Calculated properties

crystal; symmetry; case; functional; remark; defect formation enthalpy ΔH_f [eV]
cubic Li₃NaS₂; Fd-3m, #227; neutral point defect Oᵢ, 24-atom host supercell, chemical potentials taken from the elemental phases; LDA; -; -0.08
trigonal Ge₅Si₇; P3m1, #156; neutral point defect v_Ge (site 1 of 5), 36-site supercell, μ_Ge at the Ge-rich limit; WC; doubtful: it includes the strain energy of another functional's geometry; 3.07
trigonal Mg₂O₃Zn; P-3m1, #164; neutral point defect v_Zn, 24-atom host supercell, chemical potentials taken from the elemental phases; PBE; doubtful: it includes the strain energy of another functional's geometry; 5.03
cubic GaO₆Sr₂V; Fm-3m, #225; neutral point defect Ga_V, 40-atom host supercell, chemical potentials taken from the elemental phases; LDA; doubtful: it includes the strain energy of another functional's geometry; 5.17
PbCdTe2; R-3m; neutral Te-on-Cd antisite, 28-atom cell, from the pure elements; PBE; doubtful: it includes the strain energy of another functional's geometry; 1.66
monoclinic Hf₂N₅Zr₃; C2/m, #12; neutral point defect v_Hf, 30-atom host supercell, chemical potentials taken from the elemental phases; PBE; -; 2.18
Bi3Te2Se; P3m1; neutral Se vacancy (site 2 of 2), 36-atom cell, from the pure elements; PET-OMAD-S+D3(BJ) (machine-learned potential); -; 1.69
trigonal SSe₃W₂; P3m1, #156; neutral point defect v_W (next to 3 S and 3 Se), 24-atom host supercell, chemical potentials taken from the elemental phases; PBE; doubtful: it includes the strain energy of another functional's geometry; 5.04
GeSi11; P3m1; neutral Si vacancy (site 1 of 11), 48-atom cell, Si-rich; PBEsol; doubtful: it includes the strain energy of another functional's geometry; 2.89
orthorhombic scandium orthotantalate; Cmmm, #65; neutral point defect v_O (next to 1 Sc and 2 Ta), 24-atom host supercell, chemical potentials taken from the elemental phases; SevenNet-l3i5 (machine-learned potential); -; 6.03
NbO; Pm-3m; neutral Nb vacancy, 24-atom cell, O-rich; PBE; doubtful: it includes the strain energy of another functional's geometry; -2.64
tetragonal AlNaSi; P4/nmm, #129; neutral point defect Oᵢ, 24-atom host supercell, chemical potentials taken from the elemental phases; BLYP; -; -3.55
orthorhombic HfPtSi₂; Pmc2₁, #26; neutral point defect v_Si (next to 4 Hf, 2 Pt and 4 Si), 32-atom host supercell, chemical potentials taken from the elemental phases; PBEsol; doubtful: it relaxed to a cell whose proportions differ from the given one's by over 8%; 2.29
hexagonal MoSe₄W; P-6m2, #187; neutral point defect v_W, 24-atom host supercell, chemical potentials taken from the elemental phases; PET-OMat-S (machine-learned potential); doubtful: it includes the strain energy of another functional's geometry; 4.23
L12 FePd₃; Pm-3m, #221; neutral point defect Fe_Pd, 32-site supercell, μ_Pd at the Pd-rich limit; AM05; doubtful: it includes the strain energy of another functional's geometry; 0.62
orthorhombic Ca₂CdI₂MgN₂; Cmm2, #35; neutral point defect Mg_Cd, 32-atom host supercell, chemical potentials taken from the elemental phases; r2SCAN; doubtful: it includes the strain energy of another functional's geometry; -1.40
monoclinic PtS₄Sn; P2/m, #10; neutral point defect v_S (next to 1 Pt and 2 Sn), 24-atom host supercell, chemical potentials taken from the elemental phases; r²SCAN+rVV10; doubtful: it includes the strain energy of another functional's geometry; 1.85
trigonal MoNTi; P3m1, #156; neutral point defect v_Ti, 27-atom host supercell, chemical potentials taken from the elemental phases; r2SCAN; -; 3.58
tetragonal Al₅Au₄Zn₃; P-42m, #111; neutral point defect Oᵢ, 24-atom host supercell, chemical potentials taken from the elemental phases; MACE-MPA-0 (machine-learned potential); -; -2.40
W3MoS8; P-6m2; neutral H interstitial, 48-atom cell, from the pure elements; PBE+D3(BJ); -; 1.65
hexagonal Li₁₁Mg; P-6m2, #187; neutral point defect v_Li (site 3 of 6), 48-site supercell, μ_Li at the Li-rich limit; PBE; doubtful: it includes the strain energy of another functional's geometry; 0.64
orthorhombic HfPtSi; Pnma, #62; neutral point defect v_Hf, 24-atom host supercell, chemical potentials taken from the elemental phases; PBE; -; 3.40
MoReSn2S8; P3m1; neutral S vacancy (site 2 of 8), 36-atom cell, from the pure elements; LDA; doubtful: it includes the strain energy of another functional's geometry; 1.17
trigonal Ge₃Si₂Sn; P3m1, #156; neutral point defect Liᵢ, 24-atom host supercell, chemical potentials taken from the elemental phases; PET-OMAD-S (machine-learned potential); -; -0.19